{"formula": "(0 0 1) AlInZnS4 surface", "sg": "P2_1/m, #11", "xc": "r²SCAN+rVV10", "valence band maximum below the vacuum level [eV]": 7.1}
{"formula": "(1 0 0) ZrRb2Te3 surface", "sg": "P2_1/c, #14", "xc": "r²SCAN+rVV10", "valence band maximum below the vacuum level [eV]": 2.0}
{"formula": "BaGa2I6", "sg": "P42/m", "case": "(101) surface", "xc": "r²SCAN+rVV10", "valence band maximum below the vacuum level [eV]": 6.4}
{"formula": "(1 0 2) Zn3HgS4 surface", "sg": "I-42m, #121", "xc": "r²SCAN+rVV10", "valence band maximum below the vacuum level [eV]": 6.2}
{"formula": "(1 2 1) orthorhombic perovskite lanthanum orthochromite surface", "xc": "r2SCAN", "valence band maximum below the vacuum level [eV]": 4.9}
{"formula": "TlNdS2", "sg": "R-3m", "case": "(0001) surface", "xc": "r²SCAN+rVV10", "remark": "4f levels left out", "valence band maximum below the vacuum level [eV]": 4.6}
{"formula": "(10-12) CdMg2O3 surface", "sg": "P-3m1, #164", "xc": "r2SCAN", "valence band maximum below the vacuum level [eV]": 5.3}
{"formula": "Sc2Te3", "sg": "Fddd", "case": "(001) surface", "xc": "r²SCAN+rVV10", "valence band maximum below the vacuum level [eV]": 5.2}
{"formula": "(0 0 1) NaCsS surface", "sg": "P4/nmm, #129", "xc": "r2SCAN", "valence band maximum below the vacuum level [eV]": 2.6}
{"formula": "(0 1 0) MgB2C2 surface", "sg": "Pnnm, #58", "xc": "r²SCAN+rVV10", "valence band maximum below the vacuum level [eV]": 2.7}
{"formula": "(0 2 1) RhSc7La8O24 surface", "sg": "P-1, #2", "xc": "r2SCAN", "valence band maximum below the vacuum level [eV]": 4.8}
{"formula": "(0 0 1) scheelite scandium orthovanadate surface", "xc": "r2SCAN", "valence band maximum below the vacuum level [eV]": 8.1}